We ran r²SCAN on the a-SiO2/a-HfO2 interface with Al–B oxide interlayer (cation ratio 50:50) (remark: a learned potential made the glass) and found that its threshold shift is 0.003 V, its added thickness is 2.06 Å and its energy per cation from its crystalline oxide is 0.246 eV.

We ran r²SCAN on the a-SiO2/a-HfO2 interface with Al–Ce oxide interlayer (cation ratio 50:50) (remark: a learned potential made the glass) and found that its threshold shift is -0.277 V, its added thickness is 2.47 Å and its energy per cation from its crystalline oxide is 0.440 eV.